zinc-blende GaSb [F-43m], Zn on Ga's site, in its lowest form at each charge
functional: DD-r²SCAN
remark: not checked against measurements
diagonal component of the isotropic elastic dipole tensor, P11 = P22 = P33 (charge state -1, EF at VBM, positive for lattice expansion): -0.9 eV

α-quartz SiO₂ [No. 154], (V_Si + S_O) complex, charge +1, spin 1/2, about C1 symmetry, nucleus: O with 1 S at 1.57 Å and 1 Si at 1.66 Å, 1.57 Å from the atom with the most spin
functional: r²SCAN on HSE06 geometries
remark: this charge is never the stable one; in a test radical the isotropic part was over 25% off the all-electron value
isotropic hyperfine parameter a for ¹⁷O: -5.16 MHz
A_dip(¹⁷O) (A∥ = A_iso + 2A_dip): -11.6 MHz

amorphous InGaZnO4 of low density (4.75 g/cm³), O atom (bonded to 2 In and 1 Ga; 3.24 Å from the defect) at an O vacancy (charge 0; the missing O was bonded to 2 In and 1 Ga; nearest metals Ga at 1.4 Å, In at 2.0 Å, In at 2.0 Å, Ga at 3.1 Å and Zn at 3.1 Å)
functional: LAK on r²SCAN geometries
remark: such values missed their lab check; a learned potential made the glass
oxygen-17 quadrupolar coupling C_Q: 4.86 MHz

gaseous NbCl4(NHMe), name: tetrachloro(methylamido)niobium
functional: CCSD(T)//ωB97X-D3(BJ)
remark: not checked against measurements
VIE: 10.14 eV
VEA: 2.43 eV
adiabatic EA: 2.82 eV
anion vertical detachment energy: 3.03 eV

clean MgO(100) slab, Ti atom (bonded to 4 O, and to O of the surface) of intact adsorbed Ti(OiPr)4, coverage 0.57 × 10¹⁴ cm⁻²
functional: r²SCAN ΔSCF on r²SCAN+rVV10 geometries
remark: its lab check passed, but had no case like this; its calibration, in a metal, may not carry over; less sure, as electrons probably drifted into a level that the hole pulls down; less sure for a transition metal in a compound
Ti 2p3/2 core-level binding energy (CLBE, from the surface's pre-adsorption vacuum level, aligned to one measured peak): 461.80 eV

gaseous PdCpH, name: (cyclopentadienyl)hydridopalladium
functional: G0W0@ωB97X-D3(BJ)//ωB97X-D3(BJ)
remark: not checked against measurements
binding energy of occupied level 13 counted down from the HOMO, degenerate levels counted once: 26.8 eV

IrO₂ [No. 136], dissolved Pd, Δμi ≤ 0 and vacancy E_f ≥ 0 as the only bounds on the rich limits, no limits from other compounds
functional: optB86b-vdW on r²SCAN geometries
remark: the same calculation in r2SCAN missed its lab check; this route is in doubt
Ir-rich equilibrium activation enthalpy of diffusion via V_Ir, with its most stable site as the zero of energy: 7.32 eV
O-rich equilibrium activation enthalpy of diffusion via V_Ir, with its most stable site as the zero of energy: 4.48 eV

PF* → F* + P* on Ni/Si-terminated NiSi(010), axes ordered b < a < c
functional: optB88-vdW//rev-vdW-DF2
remark: the same calculation in rev-vdW-DF2 missed its lab check
barrier height from the adsorbed reactant to the transition state: 0.65 eV

NbN [No. 225], under uniaxial tension along [211], all other stress components relaxed
functional: DFT-PBEsol
remark: in r2SCAN the structure is unstable, or nearly so, even before it's strained
true stress σ at a tensile strain of 15%: 27.5 GPa
true stress σ at a tensile strain of 17.5%: 32.7 GPa
true stress σ at a tensile strain of 20%: 37.1 GPa
true stress σ at a tensile strain of 22.5%: 40.2 GPa
true stress σ at a tensile strain of 25%: 41.2 GPa
true stress σ at a tensile strain of 26.2%: 40.8 GPa

AuAl₂ [No. 225], vanadium substituting for Al
functional: DFT-r2SCAN
net Bader charge of vanadium: 1.14 e
V magnetic moment: 2.29 μ_B
Ω_rel: 2.0 Å3
minimum V-Au distance: 2.62 Å
minimum V-Al distance: 3.00 Å

PH on Co/Si-terminated CoSi₂(110)
functional: optB88-vdW//rev-vdW-DF2
remark: the same calculation in rev-vdW-DF2 missed its lab check
ΔE_form (ref. PH₃(g) and H₂(g)): -0.86 eV

clean InAs(110) slab, surface As atom (bonded to 3 In, and to Hf of the adsorbate; 0.2 Å below the adsorbate-free surface's top heavy atom) beside the adsorbed product of the step Hf(NMe2)4 → Hf(NMe2)3* + NMe2*, coverage 0.64 × 10¹⁴ cm⁻²
functional: HSE06 ΔSCF on r²SCAN+rVV10 geometries
remark: its lab check passed, but had no case like this; the product may have lower forms
As 3d5/2 chemical shift referenced to the substrate's own As 3d5/2 line: -0.02 eV